DFT results

At the DFT-r2SCAN level, MgMn4S8 (R-3m, rhombohedral) shows a worst-axis ρ0λ of 116 ×10⁻¹⁶ Ω m² and a spin polarization of the current of 7 %.